Relaxed structures from a DFT study of these cases:
- a bilayer of WSSe (S-W-Se from the bottom) on WSSe (Se-W-S from the bottom) in AbA BcB stacking; under a vertical pressure of 2 GPa, sites lettered from the bottom, anions in capitals
- a bilayer of WSSe (S-W-Se from the bottom) on WSSe (Se-W-S from the bottom) midway between AbA BcB and AbA CaC stacking; under a vertical pressure of 2 GPa, sites lettered from the bottom, anions in capitals
- a bilayer of WSSe (S-W-Se from the bottom) on WSSe (Se-W-S from the bottom) in AbA AbA stacking; under a vertical pressure of 2 GPa, sites lettered from the bottom, anions in capitals
- a bilayer of WSSe (S-W-Se from the bottom) on WSSe (Se-W-S from the bottom) sliding from AbA BcB to AbA CaC stacking; under a vertical pressure of 2 GPa, sites lettered from the bottom, anions in capitals
- a bilayer of WSSe (S-W-Se from the bottom) on WSSe (Se-W-S from the bottom) with its upper layer shifted 1/6 of the cell's long diagonal from AbA AbA stacking; under a vertical pressure of 2 GPa, sites lettered from the bottom, anions in capitals
- a bilayer of WSSe (S-W-Se from the bottom) on WSSe (Se-W-S from the bottom) with its upper layer shifted 5/12 of the cell's long diagonal from AbA AbA stacking; under a vertical pressure of 2 GPa, sites lettered from the bottom, anions in capitals

They can include metastable forms, forms that only their symmetry keeps from distorting, and reference structures, such as a clean host or a free molecule. Many lattices were held, and may come from another functional.

A free-standing sheet (2 S, 2 Se and 2 W atoms), relaxed in r2SCAN+rVV10 under a vertical pressure of 2 GPa:
6
Lattice="2.803 -1.6183 0 2.803 1.6183 0 0 0 24" pbc="T T F"
Se 0 0 7.049
W 1.869 0 8.744
S 0 0 10.271
S 0 0 13.729
W 1.869 0 15.256
Se 0 0 16.951

A free-standing sheet (2 S, 2 Se and 2 W atoms), relaxed in r2SCAN+rVV10 with the layers' lateral shift held under a vertical pressure of 2 GPa:
6
Lattice="2.803 -1.6183 0 2.803 1.6183 0 0 0 24" pbc="T T F"
Se 0.005 0 7.171
W 1.869 0 8.865
S 5.601 0 10.392
S 0.94 0 13.608
W 2.802 0 15.135
Se 0.93 0 16.829

A free-standing sheet (2 S, 2 Se and 2 W atoms), relaxed in r2SCAN+rVV10 under a vertical pressure of 2 GPa:
6
Lattice="2.803 -1.6183 0 2.803 1.6183 0 0 0 24" pbc="T T F"
Se 0 0 7.334
W 1.869 0 9.028
S 0 0 10.555
S 1.869 0 13.445
W 3.737 0 14.971
Se 1.869 0 16.666

A free-standing sheet (2 S, 2 Se and 2 W atoms), relaxed in r2SCAN+rVV10 with the layers' lateral shift held under a vertical pressure of 2 GPa:
6
Lattice="2.803 -1.6183 0 2.803 1.6183 0 0 0 24" pbc="T T F"
Se 5.604 0 7.306
W 1.869 0 9
S 0.002 0 10.527
S 2.334 0 13.473
W 4.205 0 15
Se 2.337 0 16.694

A free-standing sheet (2 S, 2 Se and 2 W atoms), relaxed in r2SCAN+rVV10 with the layers' lateral shift held under a vertical pressure of 2 GPa:
6
Lattice="2.803 -1.6183 0 2.803 1.6183 0 0 0 24" pbc="T T F"
Se 0 0 7.285
W 1.869 0 8.98
S 0 0 10.507
S 2.803 0 13.493
W 4.672 0 15.02
Se 2.803 0 16.715

A free-standing sheet (2 S, 2 Se and 2 W atoms), relaxed in rev-vdW-DF2 under a vertical pressure of 2 GPa:
6
Lattice="2.8004 -1.6168 0 2.8004 1.6168 0 0 0 24" pbc="T T F"
Se 0 0 7.045
W 1.867 0 8.758
S 0 0 10.299
S 0 0 13.701
W 1.867 0 15.242
Se 0 0 16.955

A free-standing sheet (2 S, 2 Se and 2 W atoms), relaxed in rev-vdW-DF2 with the layers' lateral shift held under a vertical pressure of 2 GPa:
6
Lattice="2.8004 -1.6168 0 2.8004 1.6168 0 0 0 24" pbc="T T F"
Se 0.005 0 7.166
W 1.867 0 8.879
S 5.595 0 10.42
S 0.939 0 13.58
W 2.8 0 15.121
Se 0.929 0 16.834

A free-standing sheet (2 S, 2 Se and 2 W atoms), relaxed in rev-vdW-DF2 under a vertical pressure of 2 GPa:
6
Lattice="2.8004 -1.6168 0 2.8004 1.6168 0 0 0 24" pbc="T T F"
Se 0 0 7.339
W 1.867 0 9.052
S 0 0 10.593
S 1.867 0 13.407
W 3.734 0 14.947
Se 1.867 0 16.661

A free-standing sheet (2 S, 2 Se and 2 W atoms), relaxed in rev-vdW-DF2 with the layers' lateral shift held under a vertical pressure of 2 GPa:
6
Lattice="2.8004 -1.6168 0 2.8004 1.6168 0 0 0 24" pbc="T T F"
Se 5.598 0 7.31
W 1.867 0 9.023
S 0.002 0 10.564
S 2.332 0 13.437
W 4.201 0 14.976
Se 2.335 0 16.69

A free-standing sheet (2 S, 2 Se and 2 W atoms), relaxed in rev-vdW-DF2 with the layers' lateral shift held under a vertical pressure of 2 GPa:
6
Lattice="2.8004 -1.6168 0 2.8004 1.6168 0 0 0 24" pbc="T T F"
Se -0.001 0 7.287
W 1.867 0 9
S 0 0 10.541
S 2.801 0 13.459
W 4.668 0 15
Se 2.8 0 16.713

A free-standing sheet (2 S, 2 Se and 2 W atoms), relaxed in optB86b-vdW under a vertical pressure of 2 GPa:
6
Lattice="2.7986 -1.6158 0 2.7986 1.6158 0 0 0 24" pbc="T T F"
Se 0 0 7.041
W 1.866 0 8.755
S 0 0 10.296
S 0 0 13.704
W 1.866 0 15.245
Se 0 0 16.959

A free-standing sheet (2 S, 2 Se and 2 W atoms), relaxed in optB86b-vdW with the layers' lateral shift held under a vertical pressure of 2 GPa:
6
Lattice="2.7986 -1.6158 0 2.7986 1.6158 0 0 0 24" pbc="T T F"
Se 0.005 0 7.16
W 1.866 0 8.874
S 5.592 0 10.415
S 0.938 0 13.585
W 2.798 0 15.126
Se 0.928 0 16.84

A free-standing sheet (2 S, 2 Se and 2 W atoms), relaxed in optB86b-vdW under a vertical pressure of 2 GPa:
6
Lattice="2.7986 -1.6158 0 2.7986 1.6158 0 0 0 24" pbc="T T F"
Se 0 0 7.332
W 1.866 0 9.045
S 0 0 10.587
S 1.866 0 13.414
W 3.731 0 14.954
Se 1.866 0 16.668

A free-standing sheet (2 S, 2 Se and 2 W atoms), relaxed in optB86b-vdW with the layers' lateral shift held under a vertical pressure of 2 GPa:
6
Lattice="2.7986 -1.6158 0 2.7986 1.6158 0 0 0 24" pbc="T T F"
Se 5.595 0 7.303
W 1.866 0 9.016
S 0.002 0 10.558
S 2.33 0 13.443
W 4.198 0 14.983
Se 2.334 0 16.697

A free-standing sheet (2 S, 2 Se and 2 W atoms), relaxed in optB86b-vdW with the layers' lateral shift held under a vertical pressure of 2 GPa:
6
Lattice="2.7986 -1.6158 0 2.7986 1.6158 0 0 0 24" pbc="T T F"
Se -0.001 0 7.28
W 1.866 0 8.994
S 0 0 10.535
S 2.799 0 13.465
W 4.665 0 15.006
Se 2.798 0 16.72

A free-standing sheet (2 S, 2 Se and 2 W atoms), relaxed in LDA under a vertical pressure of 2 GPa:
6
Lattice="2.7634 -1.5954 0 2.7634 1.5954 0 0 0 24" pbc="T T F"
Se 0 0 7.086
W 1.842 0 8.785
S 0 0 10.312
S 0 0 13.688
W 1.842 0 15.215
Se 0 0 16.914

A free-standing sheet (2 S, 2 Se and 2 W atoms), relaxed in LDA with the layers' lateral shift held under a vertical pressure of 2 GPa:
6
Lattice="2.7634 -1.5954 0 2.7634 1.5954 0 0 0 24" pbc="T T F"
Se 0.005 0 7.22
W 1.843 0 8.919
S 5.522 0 10.446
S 0.926 0 13.554
W 2.763 0 15.081
Se 0.917 0 16.78

A free-standing sheet (2 S, 2 Se and 2 W atoms), relaxed in LDA under a vertical pressure of 2 GPa:
6
Lattice="2.7634 -1.5954 0 2.7634 1.5954 0 0 0 24" pbc="T T F"
Se 0 0 7.419
W 1.842 0 9.117
S 0 0 10.646
S 1.842 0 13.355
W 3.685 0 14.882
Se 1.842 0 16.581

A free-standing sheet (2 S, 2 Se and 2 W atoms), relaxed in LDA with the layers' lateral shift held under a vertical pressure of 2 GPa:
6
Lattice="2.7634 -1.5954 0 2.7634 1.5954 0 0 0 24" pbc="T T F"
Se 5.524 0 7.387
W 1.842 0 9.085
S 0.003 0 10.614
S 2.301 0 13.387
W 4.145 0 14.914
Se 2.304 0 16.613

A free-standing sheet (2 S, 2 Se and 2 W atoms), relaxed in LDA with the layers' lateral shift held under a vertical pressure of 2 GPa:
6
Lattice="2.7634 -1.5954 0 2.7634 1.5954 0 0 0 24" pbc="T T F"
Se 5.526 0 7.361
W 1.842 0 9.059
S 0.001 0 10.587
S 2.764 0 13.413
W 4.606 0 14.941
Se 2.763 0 16.639

A free-standing sheet (2 S, 2 Se and 2 W atoms), relaxed in r2SCAN+rVV10 with the layers' lateral shift held under a vertical pressure of 2 GPa:
6
Lattice="2.803 -1.6183 0 2.803 1.6183 0 0 0 24" pbc="T T F"
Se 2.803 1.613 7.235
W 1.869 -0.001 8.93
S 2.803 -1.613 10.457
S 2.803 0.399 13.543
W 4.672 0.405 15.07
Se 2.803 0.41 16.765
